Computed values

* Co2ZrSi2 (I4/mmm), -2% [100] uniaxial strain: DFT (LDA) density of states within about 0.2 eV of the Fermi level 0.512 states/eV per atom